{"compound": "Al4CoLa", "space_group": "Cmcm, #63", "experiment": "Al4CoLa (orthorhombic, Pmma): density 4.61 g/cm³", "method": "DFT (PBEsol)", "lattice parameter a [Å]": 4.107, "b lattice parameter [Å]": 15.90, "unit-cell edge length c [Å]": 6.608, "ρ_calc [g/cc]": 4.706, "mean distance to the closest neighbouring atom [Å]": 2.573}
{"compound": "3R-tantalum diselenide", "space_group": "R3m, #160", "system": "under 4 GPa", "method": "rVV10", "D(E) averaged from about 0.2 eV below to about 0.2 eV above EF [states/eV per atom]": 0.816, "average electron speed at the Fermi level [10⁵ m/s]": 2.730}
{"compound": "MoCs2F6", "space_group": "P-3m1, #164", "method": "DFT (PBEsol)", "D(E) averaged from about 0.2 eV below to about 0.2 eV above EF [states/eV per atom]": 0.894, "spin polarisation near the Fermi level [%]": 100, "highest spin moment of any atom [μ_B]": 1.666}
{"compound": "CuFeSi", "space_group": "P63/mmc, #194", "method": "PET-OMat-S (machine-learned potential)", "remark": "not the ground state", "bulk modulus B0 [GPa]": 151}
{"compound": "CsMg4SbAs2", "space_group": "P4/mmm", "system": "+2% biaxial strain in the (100) plane", "method": "DFT (PBEsol)", "average electron effective mass [mₑ]": 0.18}
{"compound": "V2ZnMg3O8", "space_group": "R-3m, #166", "system": "ε_[0001] = +2.4%, uniaxial", "method": "PBEsol+U", "highest spin moment of any atom [μ_B]": 1.156}
{"compound": "MnBO3", "space_group": "R-3c", "method": "DFT (PBEsol)", "cell volume per atom [Å3/atom]": 8.9}
{"compound": "Cd5Hg2Te7", "space_group": "R3m", "method": "Stillinger-Weber (force field)", "polycrystalline shear modulus in the Voigt-Reuss-Hill approximation [GPa]": 18.24, "Young's modulus (Voigt–Reuss–Hill average) [GPa]": 47.89, "elastic modulus C11 [GPa]": 69.09, "elastic modulus C12 [GPa]": 30.52, "elastic modulus C13 [GPa]": 28.07, "elastic modulus C33 [GPa]": 71.43}